Computed values

| compound | symmetry | system | method | remark | result |
|---|---|---|---|---|---|
| B₃As₂P | Imm2 | - | HSE06+D3 | - | calculated E_g 1.75 eV |
| CaZr₄Al₂C₃ | P3̄m1 | - | r2SCAN | - | ρ_calc 4.73 g/cm3; signed distance to the hull of all other phases (positive above) 115 meV atom⁻¹; E_coh per atom 6.16 eV per atom; N(E_F) 0.39 per eV per atom |
| Al₅AsP₄ (3 1 0) | Cmc2₁ | - | r²SCAN+rVV10 | - | surface formation energy 1.04 J/m2 |
| Ni₃Be₂ | I4/mmm | - | r2SCAN | - | bulk elastic modulus 202 GPa |
| CdZnGe₂As₄ | I4̄ | non-spin-polarized | HSE06 | - | calculated E_g 0.68 eV |
| Hg₃CdSn₄(BO₃)₈ | R3̄ | - | r²SCAN+rVV10 | - | shear modulus 49 GPa; E 134 GPa |
| YCo₃GeB (101̄2) | P6/mmm | - | r2SCAN | - | surface formation energy 2.08 J/m2 |
| KAgGa₂O₄ (1 0 1̄) | Pc | - | r2SCAN | - | surface formation energy 0.94 J/m2 |
| Cd₂BeTe₃ | Cc | - | HSE06 | - | calculated E_g (direct) 2.26 eV |
| RbSrCl₃ | R3̄ | - | DD-RSH-CAM with spin-orbit coupling | - | calculated lowest direct band-to-band transition energy minus band gap in DD-RSH-CAM 0.00 eV |
| Sr2AlAsO6 | Fm-3m | - | r2SCAN | - | cell volume per atom 10.7 Å^3/atom |
| MgPt₃In₅Te | Fmm2 | - | PBEsol | - | bulk elastic modulus 98 GPa |
| CsLaY₂F₁₀ | I4/mmm | - | r²SCAN+rVV10 | - | magnetic moment 0.00 μ_B/atom |
| W₃Mo₃Te₈ (101̄1) | R3 | sites: 2 | RPA, on RPBE's structures | relaxed again to a volume 8% larger than its try's | RPA adsorption energy of CO -1.45 eV |
| WFe₃₉Co₂Si₁₂As₄ (0 0 1) | Cmm2 | slab: large | r2SCAN | - | hydrogen adsorption energy calculated with the r²SCAN functional -0.77 eV; sulfur adsorption energy calculated with the r²SCAN functional -1.30 eV; r2SCAN-calculated ΔΔE_ads(H − S) 0.53 eV |
| Na₂SrGeSb₂(PO₄)₆ | C2/c | - | HSE06 | - | calculated E_g (direct) 5.24 eV |
| CuBSe2 | Pna21 | - | HSE06+D3 | - | calculated E_g (direct) 2.90 eV; calculated E_gap with SO coupling 2.62 eV; ρ_calc 5.89 g/cm3; signed distance to the hull of all other phases (positive above) -32 meV atom⁻¹ |
| HgPd₂Te₆ | R3̄ | - | r²SCAN+rVV10 | - | E_form -0.23 eV per atom |
| Zr₄C₃N (011̄8) | R3̄m | - | r2SCAN | on (01−18), O next to Zr, H to C and Zr | dissociation barrier of adsorbed H₂O (r2SCAN) 0.23 eV; E_TS for H₂O dissociation in r2SCAN -0.53 eV |
| La₇Mg₅Hf₃TaO₂₄ (0 0 1) | P1 | - | r2SCAN | - | surface formation energy 1.31 J/m2 |
| Bi₄Cu₄S₉ (1 0 0) | Pnma | - | r2SCAN | - | valence band maximum below the vacuum level 4.75 eV |
| Pb₄HfTi₃O₁₂ | I4mm | - | r2SCAN | - | E_form -2.59 eV per atom |
| Zn₃Sn₃As₂P₄ | I4̄2d | - | r²SCAN+rVV10 | - | bulk elastic modulus 72 GPa |
| Nb2TlC | R-3m | (0001) surface | r2SCAN | - | r2SCAN molecular adsorption energy of H₂O -0.22 eV |